When C4H5N3O5 in P-1 (at 1 GPa) is calculated with r²SCAN, the calculated bandgap is 2.73 eV.

We ran r²SCAN-L on Al2Ga2Lu in I4/mmm, #139 (+1% biaxial strain parallel to (001)) and found that its V/N is 18.5 Å³ per atom.

When Ni3Pt2Mo3Mn2 in P4/mmm, #123 (+1% biaxial strain parallel to (110)) is calculated with MACE-MPA-0 (machine-learned potential), the E_strain is 2.197 meV per atom and the average in-plane normal stress (+ tensile, − compressive) is 2.485 GPa.

We ran r²SCAN on Al4GaN2P3 in R3m, #160 (+0.8% biaxial strain parallel to (10-10)) and found that its cell parameter along the c axis is 44.53 Å, its crystallographic density D_x is 3.010 g/cm3, its avg. NN distance r_NN is 2.105 Å, its shortest N nearest-neighbour distance is 1.873 Å, its longest N–X distance (X = first-shell neighbor) is 2.149 Å and its relative change in the (10-10) interplanar spacing is -0.595 %.